{"compound": "V₃CAs", "space_group": "Cmcm", "system": "partner: GaN(10-10)", "method": "r2SCAN+rVV10", "interfacial adhesion work with GaN(101̄0) computed using r2SCAN+rVV10 [J/m²]": 3.36, "r2SCAN+rVV10 wetting ratio with GaN(101̄0)": 0.76}
{"compound": "Sc₃N₂", "space_group": "P3̄m1", "system": "partner: GaN(10-10)", "method": "r2SCAN+rVV10", "interfacial adhesion work with GaN(101̄0) computed using r2SCAN+rVV10 [J/m²]": 3.68}
{"compound": "LuTc₂SiC", "space_group": "Cmcm", "system": "partner: GaN(10-10)", "method": "r2SCAN+rVV10", "interfacial adhesion work with GaN(101̄0) computed using r2SCAN+rVV10 [J/m²]": 2.48, "r2SCAN+rVV10 wetting ratio with GaN(101̄0)": 0.51}
{"compound": "Hf3N2", "space_group": "Immm", "system": "partner: GaN(10-10)", "method": "r2SCAN+rVV10", "interfacial adhesion work with GaN(101̄0) computed using r2SCAN+rVV10 [J/m²]": 3.60, "r2SCAN+rVV10 wetting ratio with GaN(101̄0)": 0.74, "interface energy γ_int on GaN(101̄0) from r²SCAN+rVV10 [J/m²]": 0.90}